First-principles data

rhombohedral MnBi$_{2}$Se$_{2}$Te$_{2}$ (R3m, rhombohedral), -2% biaxial strain in the (0001) plane | rev-vdW-DF2 | net magnetic moment μ: 0.7 μ_B/atom